Calculated properties

formula; space group; theory; mean distance from the Cr site to its 14 nearest neighbours [Å]
Cr-Nb compound CrNb₄; #12; DFT (r2SCAN); 2.952